Calculated properties

braggite (PdPt3S4) was studied in r2SCAN+rVV10, where its net magnetization equals 0.00 μ_B/atom.